{"formula": "a vacancy of In beside an adatom of H in free-standing monolayer InSe", "xc": "hybrid DFT (HSE06)", "remark": "such sites, shapes and spins missed their lab check", "total spin moment, charge state +2 [μ_B]": 0.0, "nearest-neighbor distance of the H atom (to Se) in the +2 charge state [Å]": 1.47, "height of the H atom above the outermost atomic plane (q = +2) [Å]": 1.18, "net Bader charge of H in the +2 charge state [e]": -0.04, "total spin moment, charge state +1 [μ_B]": 1, "nearest-neighbor distance of the H atom (to Se) in the +1 charge state [Å]": 1.47}
{"formula": "clean (0001) surface of cobalt", "case": "Co atom (bonded to 7 C, and to 2 Co of the surface) of intact adsorbed CoCp(CO)2, adsorbed at a surface density of 1.19 × 10¹⁴ per cm²", "xc": "r2SCAN+rVV10", "smallest bonded Co–C distance [Å]": 1.86, "maximum Co–C bond length [Å]": 2.12, "shortest bond length Co-Co (to the surface) [Å]": 2.48, "longest bond length Co-Co (to the surface) [Å]": 2.49, "height relative to the topmost heavy atom of the surface before adsorption [Å]": 2.1}
{"formula": "zinc-blende AlAs", "sg": "F-43m", "case": "Ni on Al's site, neutral, 3 unpaired electrons", "xc": "r2SCAN + T-matrix and Boltzmann transport", "remark": "this method missed its lab check; leaves out scattering by the defect's spin or reorientation", "κ_lat(300 K) at a defect concentration of 1×10¹⁷ cm⁻³ [W/(m K)]": 100, "κ_lat(300 K) at a defect concentration of 1×10¹⁸ cm⁻³ [W/(m K)]": 99.4, "lattice thermal conductivity at 300 K for a defect concentration of 1 × 10¹⁹ cm⁻³ [W/(m K)]": 90.8, "lattice heat conductivity for 1 × 10²⁰ defects per cubic centimetre at 300 K [W/(m K)]": 57.5, "κ_ph (T = 300 K, n_def = 1 × 10²¹ cm⁻³) [W/(m K)]": 23.8}
{"formula": "Pd2Si", "sg": "P-62m", "case": "Mn on Si's site, the lowest of the inequivalent sites", "xc": "DFT (r2SCAN)", "remark": "not checked against measurements", "dissolution energy of Mn with elemental bulk Mn and Si as reference states [eV]": 0.85}
{"formula": "m-HfO2", "case": "Li_{i}–Sr_{Hf} center, charge 0, spin 1/2, about C1 symmetry, nucleus: Hf with 7 O at 1.96 to 2.26 Å, 2.26 Å from the atom with the most spin", "xc": "r2SCAN on HSE06 geometries", "remark": "this charge is never the stable one; the isotropic part lacks core polarization", "¹⁷⁷Hf isotropic hyperfine parameter a_iso [MHz]": -17.1, "dipolar ¹⁷⁷Hf hyperfine coupling constant T (A∥ = a_iso + 2T) [MHz]": -0.84}
{"formula": "second transition state in the aqueous cleavage of the Ge-Ge bond of GeH2(OH)-GeH3 (a cluster model of germanium) by OH⁻ with N(CH3)4⁺", "case": "3 further explicit waters, etchant at 1 mol/L, its parts already together, associative path; at this point: Ge-Ge breaks", "xc": "ωB97M-V/SMD//B3LYP-D4", "Wiberg bond order (WBO) of the germanium–germanium bond to the leaving group": 0.23, "partial charge on the central Ge from IAO population analysis [e]": 1.10, "partial charge on the leaving germanium from intrinsic atomic orbital analysis [e]": -0.36}
{"formula": "amorphous gallium-zinc oxide (1:1 Ga:Zn)", "case": "Zn atom (neighbours O at 1.97, 2.05, 2.17 and 2.49 Å; H at 1.63 Å; nearest metal Ga at 2.90 Å; 1.63 Å from the defect) at an O vacancy with one H 2.5 Å away (charge -1; as H on metal; the missing O was bonded to 1 Ga and 2 Zn; the metals nearest to the vacant site are Ga at 1.6 Å, Zn at 1.7 Å, Zn at 2.2 Å, Ga at 2.9 Å and Ga at 3.3 Å)", "xc": "HSE06 ΔSCF on r2SCAN geometries", "remark": "not checked against measurements; a learned potential made the glass; metals trap two of the electrons; without the cell's charged background, about 0.2 eV higher per unit of positive charge", "XPS chemical shift ΔE_b of the Zn 2p level relative to its mean in the defect-free film [eV]": -0.22}
{"formula": "amorphous Ga-Zn oxide (Ga:Zn = 2:1)", "case": "Ga atom (bonded to 4 O; 3.34 Å from the defect) at an O vacancy with one H 2.6 Å away (charge -1; as H on metal; the missing O was bonded to 3 Ga; the metals nearest to the vacant site are Ga at 1.4 Å, Ga at 1.6 Å, Ga at 2.2 Å, Ga at 3.4 Å and Zn at 3.4 Å)", "xc": "LAK on r2SCAN geometries", "remark": "such values missed their lab check; a learned potential made the glass; metals trap two of the electrons", "nuclear quadrupole coupling constant C_Q of ⁷¹Ga [MHz]": -24.0}
{"formula": "a-Nb2O5", "case": "reaction Nb-O + H2S → Nb-SH + H-O of one molecule with one Nb-O bond, a single typical 1.94 Å bond between the attacked Nb (bound to 7 O) and the leaving O (bound to 2 Nb, bond angle 166°)", "xc": "PBE0-D3(BJ) on r2SCAN+rVV10 geometries", "remark": "the same calculation in r2SCAN+rVV10 missed its lab check on reaction energies; a learned potential made the glass; other bonds change too; the search is unsure in glasses with a metal; the attacked bond doesn't fully break", "net reaction energy E_rxn (reference: molecule in vacuum and empty glass matrix, negative values favorable) [eV]": 0.19}
{"formula": "Zn on Al's site near the interface of amorphous Al2O3 on amorphous InGa3Zn2O8", "case": "1.5 Å into the amorphous Al2O3 from interface 1, at a site bonded to 4 O, Fermi level at the VBM of amorphous InGa3Zn2O8, against hcp Zn and fcc Al", "xc": "hybrid DFT (HSE06)", "remark": "one site in one model; a hybrid's energy for a metal is a doubtful reference; not checked against measurements", "E^f (q = 0) [eV]": 5.77, "E^f (q = -1) [eV]": 6.50}
{"formula": "[MoO2(C3H3O4)2(H2O)] = [MoO2(C3H2O4)(C3H3O4)(H2O)]⁻ + H⁺ in aqueous solution", "case": "ligand, in any protonation state: malonate", "xc": "ωB97M-V/SMD//B3LYP-D4 with no outer waters and a literature proton hydration energy", "remark": "this method missed its lab check; the method's mean absolute error on like measurements is 4.1 log units", "acid ionization constant (pK_a) at 25 °C": -4.3, "standard Gibbs free energy change for the reaction at 25 °C [kJ mol⁻¹]": -24.8}
{"formula": "MoOCl4* → MoOCl3* + Cl* over Si-terminated Mo3Si(110) in the presence of 3.0 N(CH3)2 per nm²", "case": "slab cell with a surface area of 1.35 nm²", "xc": "harmonic transition-state theory on r2SCAN+rVV10//rev-vdW-DF2", "remark": "the same calculation in rev-vdW-DF2 missed its lab check on clean surfaces' barriers; the layer rearranges into a higher form than its reference, and a lower one may exist; may be too fast, as any rise to the separated fragments isn't counted", "log10 of the forward rate constant in s⁻¹ at 200 °C": 10.7, "log10 of the forward rate constant in s⁻¹ at 300 °C": 11.0, "log10 of the forward rate constant in s⁻¹ at 400 °C": 11.3, "base-10 logarithm of the reaction probability per incident gas molecule at 300 °C, if not blocked by the layer": 0.0}
{"formula": "unsupported (110) nanosheet comprising 8 cationic layers of m-Hf0.5Zr0.5O2 (P21/c)", "case": "hafnium planes alternating with zirconium planes, each surface having 1 oxygen atom(s) per 38 Å² cell replaced with 2 chlorine atoms apiece", "xc": "r2SCAN+rVV10", "remark": "not checked against measurements", "percent change in the distance between cation planes 1 and 2 with respect to the bulk (counting from the side with the higher vacuum level) [%]": -4.3, "percent change in the distance between cation planes 2 and 3 with respect to the bulk (counting from the side with the higher vacuum level) [%]": 1.9, "percent change in the distance between cation planes 3 and 4 with respect to the bulk (counting from the side with the higher vacuum level) [%]": -0.8, "percent change in the distance between cation planes 4 and 5 with respect to the bulk (counting from the side with the higher vacuum level) [%]": 0.6, "percent change in the distance between cation planes 5 and 6 with respect to the bulk (counting from the side with the higher vacuum level) [%]": -0.8, "percent change in the distance between cation planes 6 and 7 with respect to the bulk (counting from the side with the higher vacuum level) [%]": 1.8}
{"formula": "amorphous In-Ga-Zn oxide (In:Ga:Zn = 3:2:1)", "case": "O atom (bonded to 1 In and 2 Ga; 2.89 Å from the defect) at an O vacancy (charge +2; the missing O was bonded to 1 In and 2 Ga; nearest metals Ga at 1.7 Å, In at 2.4 Å, Ga at 2.9 Å, Ga at 3.0 Å and In at 3.4 Å)", "xc": "HSE06 on r2SCAN geometries", "remark": "such values missed their lab check; a learned potential made the glass; includes a lasting rearrangement of the glass", "¹⁷O quadrupolar coupling constant C_Q [MHz]": 5.24}
{"formula": "NH3* + O* → NH2* + OH* on the Si-terminated HfSi(210) surface (b < c < a)", "xc": "rev-vdW-DF2", "remark": "not checked against measurements", "reaction energy for separately adsorbed reactants and products [eV]": 0.96}
{"formula": "cubic GaAs", "case": "Se_{As}–N_{As} center, charge 0, spin 1/2, about Cs symmetry, nucleus: N with 4 Ga at 2.04 to 2.07 Å, part of the defect, 2.04 Å from the atom with the most spin", "xc": "hybrid DFT (HSE06)", "remark": "this charge is never the stable one; the cell is far too small for this state", "principal component of A(¹⁴N) with the smallest absolute value [MHz]": 154, "principal component of A(¹⁴N) with the second-largest magnitude [MHz]": 154, "¹⁴N HFC tensor principal value of greatest magnitude [MHz]": 155, "core-polarization contribution to the ¹⁴N isotropic hyperfine coupling constant [MHz]": 3.93}